{"formula": "ordered Sn₀.₂Ge₀.₈Se₀.₂Te₀.₈", "sg": "R3m, #160", "case": "(112̄0) surface plane, thickness t = 6.3 Å", "xc": "TPSS", "calculated min. direct gap [eV]": 0.533}